First-principles data

formula; system; method; remark; C 1s XPS binding energy referred to the vacuum level of the surface before adsorption and calibrated to a single measured peak [eV]
SiO₂ (amorphous, Si-CH₃ coverage 4.1 nm⁻²); "C atom (in a molecule with no bond to the surface; bonded to 2 H, C and Ga; one of 3 alike) of intact adsorbed GaEt3, coverage 0.69 per nm²"; r²SCAN ΔSCF on r²SCAN+rVV10 geometries; "its lab check passed, but had no case like this; one small patch, and a learned potential made the glass"; 288.12